* WF$_{6}$ on the bare TiN(100) surface, molecular adsorption, coverage 0.86 nm⁻²: rev-vdW-DF2 (remark: the same calculation in r2SCAN+rVV10 missed its lab check) adsorbate binding energy E$_{b}$ (more negative = stronger binding) -2.95 eV
* Al-N bond-breaking step in wet etching of AlN (modeled by the Al(OH)$_{2}$(H$_{2}$O)-NHAl(OH)$_{2}$(H$_{2}$O) cluster) by liquid water, hydrolysis in pure water, 3 additional explicit water molecules: LC-ωPBE-D3(BJ)/SMD//B3LYP-D4 (remark: this method missed its lab check; the change with temperature is unreliable; the metal has fewer neighbors than in many solids, so may react far more easily than its film; the metal may hold too few waters; ωB97M-V's barriers on metals are below measured ones; forms with a further bridge, which can be much lower, were left out) log10 of the per-bond transition state theory rate in s⁻¹ at 80 °C in pure H2O 3.0, log10 of the per-bond transition state theory rate in s⁻¹ at 160 °C in pure H2O 3.2
* gas-phase reaction AlH2(dmap) → AlH(CH3N(CH2)CH2CH(CH3)O) + H2, dmap: 1-dimethylamino-2-propoxide: ωB97M-V//PBE0-D3(BJ) (remark: this method missed its lab check on main-group barriers) ΔH‡(298 K), single step 228.2 kJ/mol
* glassy InGaZnO$_{4}$, O atom (bonded to 1 In, 1 Ga and 1 Zn; 2.92 Å from the defect) at interstitial H (charge -1; as a hydroxyl; nearest metals Zn at 2.3 Å, Ga at 2.3 Å, Ga at 2.5 Å, Ga at 2.6 Å and Zn at 2.9 Å): DFT (r2SCAN) (remark: not checked against measurements; a learned potential made the glass; it may ionize in a larger cell; metals trap two of the electrons, and in HSE06 such forms are almost never as stable as charge +1; without the cell's charged background, about 0.2 eV higher per unit of positive charge; with the core hole its sign may differ) initial-state O 1s core-level binding energy shift relative to the O average in the defect-free film -0.52 eV, O 1s binding energy shift in the initial-state approximation, relative to the same atom without the defect -0.01 eV
* pseudomorphic palladium film two atomic layers thick on (110)-oriented molybdenum: DFT (PBEsol) (remark: the added element's arrangement is assumed) workfunction 5.35 eV
* baddeleyite (ZrO$_{2}$), hydrogen incorporated on the oxygen sublattice (H$_{\mathrm{O}}$), threefold-coordinated O site, +1 charge state, free-carrier scattering neglected, defect concentration 1×10²⁰ cm⁻³, directionally averaged: HSE06 (partly with r2SCAN force constants) + T-matrix and Boltzmann transport (remark: the same calculation in r2SCAN missed its lab check on dopants that give free carriers; the defect's scattering is probably a little low; the host's anharmonic force constants fit less well than usual) κ$_{lat}$ at 300 K with the defect modeled as a pure force-constant perturbation 10.5 W/m-K
* the gas-phase dissociation SnF3Br⁺ → SnF3 + Br⁺: ωB97M-V//ωB97X-D3(BJ) (remark: not checked against measurements) ΔE$_{diss}$(0 K) 3.11 eV
* monoclinic Al$_{7}$ScN$_{8}$ (Cm, no. 8), interstitial cobalt atom (Co$_{\mathrm{i}}$), alloy with an ordered atomic arrangement: DFT (r2SCAN) (remark: a lower state may be missing) on-site magnetic moment of Co in the +1 charge state, integrated over the PAW sphere 1.70 μ_B, on-site magnetic moment of Co in the 0 charge state, integrated over the PAW sphere 1.00 μ_B
* OH-terminated α-cristobalite SiO$_{2}$(101) bearing 4.9 single Si–OH groups per square nanometer, Si atom (in a molecule with no bond to the surface; bonded to 2 H and 2 N) of intact adsorbed SiH2(NEt2)2, adsorbed at a surface density of 0.61 × 10¹⁴ per cm²: PBEsol ΔSCF on r2SCAN+rVV10 geometries (remark: not checked against measurements) core-level Si 2p3/2 binding-energy shift (relative to Si bonded to 2 H and 2 N in gaseous SiH2(NEt2)2) 0.44 eV
* gas-phase dissociation Se(SiMe3)⁻ → Se + SiMe3⁻: ωB97M-V//ωB97X-D3(BJ) (remark: not checked against measurements) ΔE$_{diss}$(0 K) 4.97 eV
* Cl substituting for Al at the coincidence interface of Al3Sc(111) with O-terminated α-quartz SiO2(0001), one solute atom per 0.87 nm², matched at 3:4 surface cells, rotated by 30°, SiO2 strained by 1.7% and 1.7%: RPBE (remark: not checked against measurements; an idealized interface, with no sites tried inside the SiO2; the partner has distorted; a lower structure may exist) E$_{seg}$ at the most stable segregation site, relative to a substitutional site in bulk Al$_{3}$Sc (negative if bound) -3.49 eV
* Ge–O bond cleavage in Ge(OH)$_{2}$F-OSiH$_{3}$ (a cluster model of SiGe oxide) by HF in aqueous solution, 3 additional explicit water molecules, 1 M etchant, associative mechanism: ωB97M-V/C-PCM//B3LYP-D4 (remark: this method missed its lab check) Gibbs free energy barrier at 25 °C (largest rise from the reactants or any preceding minimum) 33.6 kJ/mol, lg(k/s⁻¹) per bond from Eyring theory at 25 °C and c(etchant) = 1 mol/L 6.9
* aqueous [Hf(C2O4)(OH)2(H2O)3], pentagonal bipyramidal, singlet, ligand bound by 2 carboxyl O; ligand, in any protonation state: oxalate: ωB97M-V/SMD//B3LYP-D4 with no outer waters IAO partial charge of Hf 1.74 e, intrinsic atomic orbital charge on the oxalate ligand -1.39 e, IAO group charge averaged over the water ligands 0.20 e, average net charge per OH⁻ ligand from IAO population analysis -0.47 e, partial charge on the most positive H atom from intrinsic atomic orbital analysis 0.445 e
* clean tungsten (110) surface, (tert-butylimido)tris(dimethylamido)tantalum adsorbed on a full inhibitor layer of aniline (bound by aniline → C6H6N* + ½ H2; 2.0 per nm²), surface cell area 1.48 nm²: transition-state theory on optB88-vdW//r2SCAN+rVV10 (remark: not checked against measurements; with estimated vibrations) Arrhenius activation energy of molecular desorption at 250 °C 1.15 eV, 150 °C rate constant for desorption as the intact molecule, as log10(k/s⁻¹) 6.1, 250 °C rate constant for desorption as the intact molecule, as log10(k/s⁻¹) 8.7, 350 °C rate constant for desorption as the intact molecule, as log10(k/s⁻¹) 10.5
* 3C-SiC (F-43m), interstitial N, neutral, 1 unpaired electron: DFT (PBEsol) (remark: from a small supercell, whose images affect the defect strongly; rough, as its distortion may be an artifact of one k-point) on-site force constant of N along the softest direction 3.6 eV/Å², on-site force constant of N along the intermediate principal axis 38.8 eV/Å², on-site spring constant k$_{max}$ of nitrogen in the direction of greatest stiffness 45.9 eV/Å²
* Cd + Lu system (two neutral atoms in free space), most stable electronic state found, plus sign indicates excess positive charge on the Lu side: scalar-relativistic r2SCAN μ(R = 0.9 Å) 4.64 D, μ(R = 1 Å) 4.71 D, μ(R = 1.1 Å) 4.85 D, μ(R = 1.2 Å) 5.01 D, μ(R = 1.3 Å) 3.27 D, μ(R = 1.4 Å) 3.50 D